Simulation summary

Rb₂CdF₂Cl₂ (#139), (100) surface plane, thickness t = 9.1 Å / PBEsol / γ_surf 0.26 J/m²
YV₂Al₄ (#139), (101) surface plane, thickness t = 4.1 Å / SOGGA (remark: doubtful: it includes the strain energy of another functional's geometry) / γ_surf 1.97 J/m²
CaAuBi (F-43m), (110) surface, 19.4 Å film / vdW-DF-cx (remark: doubtful: it includes the strain energy of another functional's geometry) / γ_surf 0.85 J/m²
Co₃CuAl₄ (#123), (110) surface plane, thickness t = 4.0 Å / r²SCAN+rVV10 / γ_surf 2.44 J/m²
LaCoGeN (P4/nmm), (100) surface, 3.8 Å film / HSE06 (remark: doubtful: it includes the strain energy of another functional's geometry) / γ_surf 0.95 J/m²
Y₂Cu₆Al (#164), (101̄0) surface plane, thickness t = 13.9 Å / BLYP (remark: doubtful: it includes the strain energy of another functional's geometry) / γ_surf 1.12 J/m²
Ti₄Pt₅Zn (#123), (101) surface plane, thickness t = 11.1 Å / r2SCAN / γ_surf 2.23 J/m²
Ca3PtGa3Sn2 (P-62m), (10-10) surface, 12.5 Å film / HSE06 (remark: doubtful: it includes the strain energy of another functional's geometry) / γ_surf 0.79 J/m²
Cu₂SiSe₄ (#121), (101) surface plane, thickness t = 9.5 Å / r2SCAN / γ_surf 0.31 J/m²
YNiIn₂ (#63), (001) surface plane, thickness t = 7.3 Å / r2SCAN / γ_surf 1.38 J/m²
IrIn5 (I4/mcm), (100) surface, 7.1 Å film / r2SCAN / γ_surf 0.65 J/m²
In₄AlP₄As (#119), (100) surface plane, thickness t = 8.3 Å / r2SCAN / γ_surf 0.72 J/m²
YbZn2As2 (P-3m1), (11-20) surface, 6.2 Å film / PBEsol / γ_surf 0.86 J/m²
Pd₃AuZn₄ (#123), (110) surface plane, thickness t = 6.1 Å / PBEsol / γ_surf 1.40 J/m²
Nb₃WMo₂ (#8), (010) surface plane, thickness t = 4.8 Å / BEEF-vdW (remark: doubtful: it includes the strain energy of another functional's geometry) / γ_surf 3.13 J/m²
Ba₅Mg₄In₄ (#12), (101) surface plane, thickness t = 14.1 Å / PBEsol / γ_surf 0.61 J/m²
Ru4Ni (Immm), (001) surface, 13.1 Å film / MACE-MPA-0 (machine-learned potential) / γ_surf 2.47 J/m²
Sc₈C₂O (#12), (110) surface plane, thickness t = 5.6 Å / r2SCAN / γ_surf 1.43 J/m²
caesium magnesium bromide (CsMgBr₃) (#194), (101̄0) surface plane, thickness t = 19.6 Å / PBEsol / γ_surf 0.09 J/m²
RuRh₂Pt (#139), (100) surface plane, thickness t = 5.7 Å / LDA (remark: doubtful: it includes the strain energy of another functional's geometry) / γ_surf 3.17 J/m²
L12 Fe3Ni (Pm-3m), (111) surface, 4.0 Å film / PBEsol / γ_surf 2.51 J/m²
MgCuAs (#186), (112̄0) surface plane, thickness t = 8.2 Å / PET-OMAD-S (machine-learned potential) / γ_surf 0.91 J/m²
LaYAsSb (#160), (112̄0) surface plane, thickness t = 4.3 Å / HSE12s (remark: doubtful: it includes the strain energy of another functional's geometry) / γ_surf 0.91 J/m²
TaRuRhGa (#119), (100) surface plane, thickness t = 8.2 Å / PBEsol / γ_surf 2.62 J/m²
BaMgAg (#129), (100) surface plane, thickness t = 7.0 Å / r²SCAN+SOC / γ_surf 0.56 J/m²
Y₃Al (#221), (111) surface plane, thickness t = 5.4 Å / HSE06 (remark: doubtful: it includes the strain energy of another functional's geometry) / γ_surf 1.01 J/m²
CsAc₂F₇ (#65), (100) surface plane, thickness t = 15.5 Å / PET-MAD-S 1.6 (machine-learned potential) / γ_surf 0.40 J/m²
TaWGe₂Si₂ (#123), (110) surface plane, thickness t = 9.3 Å / HSE06 (remark: doubtful: it includes the strain energy of another functional's geometry) / γ_surf 2.22 J/m²
Ta₂NbMo₈ (#12), (001) surface plane, thickness t = 6.8 Å / r2SCAN / γ_surf 3.46 J/m²
SrTl₃ (#221), (111) surface plane, thickness t = 8.4 Å / vdW-DF3-opt1 (remark: doubtful: it includes the strain energy of another functional's geometry) / γ_surf 0.57 J/m²
Ca₂Mg₅Y (#139), (100) surface plane, thickness t = 10.7 Å / PET-OMAD-S (machine-learned potential) / γ_surf 0.64 J/m²
zircon-type thulium orthovanadate, (110) surface plane, thickness t = 7.5 Å / PBEsol / γ_surf 0.80 J/m²